a 2-atom Mn cluster on α-cristobalite SiO2(101) with 2.4 OSiMe3 and 2.4 OH per nm², unreacted with the surface / r2SCAN+rVV10 (remark: this method missed its lab check; may include a change of the surface itself; an atom lies within the surface; rests on an intact structure that is metastable against reacting with the surface) / energy of the heaped or upright form less the flat-lying form: -0.12 eV
monolayer MoTe2 with an adsorbed Sb_4 cluster, adsorption only, no surface reaction / HSE06+D3(BJ)//r2SCAN+rVV10 (remark: the same calculation in r2SCAN+rVV10 missed its lab check) / energy of the heaped or upright form less the flat-lying form: -1.45 eV
supported Bi_6 cluster on hydroxylated α-Al2O3(0001) at a bridging-OH density of 15.3 nm⁻², adsorption only, no surface reaction / rev-vdW-DF2 (remark: the same calculation in r2SCAN+rVV10 missed its lab check; the flat form isn't level) / energy of the heaped or upright form less the flat-lying form: -1.42 eV
a 6-atom Sb cluster on Ag(111), unreacted with the surface / DFT-PBEsol (remark: the same calculation in r2SCAN+rVV10 missed its lab check; a larger cell may hold a lower, longer shape) / energy of the heaped or upright form less the flat-lying form: 1.09 eV
a 6-atom Re cluster on bare WC(0001), ending in W, unreacted with the surface / DFT-PBEsol (remark: the same calculation in r2SCAN+rVV10 missed its lab check) / energy of the heaped or upright form less the flat-lying form: 1.48 eV
a 6-atom Al cluster on hydroxylated monoclinic HfO2(-111), with 2.3 terminal OH and 2.3 bridging OH per nm², unreacted with the surface / rev-vdW-DF2 (remark: the same calculation in r2SCAN+rVV10 missed its lab check; rests on an intact structure that is metastable against reacting with the surface; the flat form isn't level) / energy of the heaped or upright form less the flat-lying form: -0.48 eV
cluster of 4 Bi atoms on the bare InP(110) surface, adsorption only, no surface reaction / HSE06+D3(BJ)//r2SCAN+rVV10 (remark: the same calculation in r2SCAN+rVV10 missed its lab check) / energy of the heaped or upright form less the flat-lying form: 0.54 eV
cluster of 6 Mn atoms on the bare ZrN(100) surface, adsorption only, no surface reaction / DFT-PBEsol (remark: the same calculation in r2SCAN+rVV10 missed its lab check) / energy of the heaped or upright form less the flat-lying form: -1.21 eV
Sn_6 adsorbed on the (2×1) O/W(110) surface with 0.50 ML O in triply coordinated sites, adsorption only, no surface reaction / RPBE (remark: the same calculation in r2SCAN+rVV10 missed its lab check; the flat form isn't level) / energy of the heaped or upright form less the flat-lying form: 0.33 eV
cluster of 6 Re atoms on the bare MgO(100) surface, adsorption only, no surface reaction / DFT-PBEsol (remark: the same calculation in r2SCAN+rVV10 missed its lab check) / energy of the heaped or upright form less the flat-lying form: -3.40 eV
2-atom Sb cluster on bare β-Si3N4(0001), adsorption only, no surface reaction / r2SCAN+rVV10 (remark: this method missed its lab check; the surface is metastable, as it has a lower form) / energy of the heaped or upright form less the flat-lying form: 3.24 eV
Fe_3 on O-terminated TiN(111), O filling every site of the next N layer, adsorption only, no surface reaction / RPBE (remark: the same calculation in r2SCAN+rVV10 missed its lab check; rests on an intact structure that is metastable against reacting with the surface; an idealized termination) / energy of the heaped or upright form less the flat-lying form: 0.04 eV